Sr4GeTeI2 (space group P2/m, no. 10), neutral iodine vacancy (site 1 of 2), 32-atom cell by GGA-PBEsol => calculated ε(lowest unoccupied) − ε(highest occupied) 0.000 eV
Ag2Pd5 (space group C2/c, no. 15), (100) surface plane, 12.3 Å film by r²SCAN => surface formation energy 1.75 J m⁻²